DFT results

We ran rVV10 on NS [P2$_1$/c] (P = 3 GPa) and found that its volume is 15 Å³ per atom.